formula	space group	system	functional	formation enthalpy [eV atom⁻¹]
rhombohedral Mg3Ni2Fe3GaO11	R3m	-	r2SCAN+U	-1.99
hexagonal Mo5N4	P63/mmc	-	r2SCAN	-0.36
SrScBrO6	P312	-	r2SCAN	-1.58
cubic Co2ZnAl	Fm-3m	-	PBEsol	-0.31
monoclinic MnScO3	Cc	-	r2SCAN	-2.92
cubic Cu16Be3Al2	Fm-3m	-	r2SCAN	-0.05
monoclinic Al2Sn3N4	Pm	-	r2SCAN+rVV10	-0.56
monoclinic NiNb2N4	C2/m	-	r2SCAN	-0.72
orthorhombic TiRu3B2	Pnma	spin polarisation off	r2SCAN	-0.52
orthorhombic BaCo2SnN2	Pmmm	-	r2SCAN	-0.06
Nb3SbS6	P6322	-	r2SCAN+rVV10	-1.11
orthorhombic NaRuO3	Pnma	-	HSE06	-1.19